At the PET-OMAD-S (machine-learned potential) level, Ta substituting for Y (site 2 of 2) in Y3Zn2Ga4 (C2/m) (1 in 9) shows a substitution energy of 2.04 eV.
According to PET-OMat-S (machine-learned potential), a Mn atom occupying a Cr lattice site (Mn_Cr) (next to 8 Cr) in V3Cr4 (R-3) (site fraction 1/16) has a substitution energy of -0.23 eV.